First-principles data

cubic Rh3ZnC in Pm-3m
functional: r2SCAN
states at the Fermi level: 0.69 per eV per atom